DFT results

1. 4H-CSi, S_C–Ga_Si center, 4H, q = +1, Si site with 4 C at 1.89–1.90 Å and C site with 4 Si at 1.89 Å: r2SCAN (remark: such values missed their lab check) initial-state C 1s binding-energy shift from the perfect crystal (mean over 3 atoms 2.4 Å from the defect's centre) 0.04 eV, initial-state Si 2p binding-energy shift from the perfect crystal (mean over 2 atoms 2.7 Å from the defect's centre) 0.97 eV, initial-state Si 2p binding-energy shift from the perfect crystal (one atom 2.8 Å from the defect's centre) 1.02 eV, initial-state C 1s binding-energy shift from the perfect crystal (mean over 4 atoms 3.3 Å from the defect's centre) 0.58 eV, initial-state Si 2p binding-energy shift from the perfect crystal (mean over 2 atoms 3.6 Å from the defect's centre) 0.14 eV, initial-state Si 2p binding-energy shift from the perfect crystal (mean over 2 atoms 3.8 Å from the defect's centre) 0.14 eV
2. cubic diamond (C), Rh_C, in the q = +1 charge state: r2SCAN (remark: such values missed their lab check; one k-point can split like atoms by about 0.3 eV) initial-state C 1s binding-energy shift from the perfect crystal (mean over 4 atoms 1.8 Å from the defect's centre) 0.72 eV, initial-state C 1s binding-energy shift from the perfect crystal (mean over 11 atoms 2.6 Å from the defect's centre) 0.90 eV